Calculated properties

At the r2SCAN meta-GGA level, SrIrAs (space group I41md) shows a L* value of 75, a CIELAB a* of -4, a color parameter b* of 0.00 and a metric chroma C*ab of 4. At the r2SCAN meta-GGA level, intermetallic Zr₂PdGa (space group Amm2, orthorhombic) shows an average interband contribution to Im(ε) in the 800–2500 nm range of 35. According to r2SCAN meta-GGA, intermetallic Fe₄CoNi (space group C2/m, monoclinic) has a volume dependence of the magnetic moment, ∂ln m/∂ln V of 0.40 and a bulk modulus (K) of 190 GPa. At the r2SCAN meta-GGA level, intermetallic La₂YCoIn (space group P4/mmm, tetragonal) shows a L* value of 75, a CIELAB a* of 1, a color parameter b* of -3 and a metric chroma C*ab of 3.